DFT results

Task: estimate the MS1 result for Sn on the In site (site 1 of 3) in In2Pt3 (P6_3/mmc) (sublattice concentration 1/16).
Answer: density of states within about 0.4 eV of the Fermi level 0.214 states/eV per atom